low-density amorphous InGaZnO4 (5.24 g/cm³), In atom (bonded to 5 O; 2.62 Å from the defect) at an O vacancy holding two H (charge 0; as two H on metals; the missing O was bonded to 2 Ga and 1 Zn; nearest metals Ga at 1.9 Å, Zn at 2.1 Å, Ga at 2.2 Å, In at 3.4 Å and Ga at 3.7 Å); r2SCAN (remark: such values missed their lab check, which had only other elements; a learned potential made the glass); ¹¹⁵In quadrupolar coupling constant C_Q -204 MHz; η_Q 0.78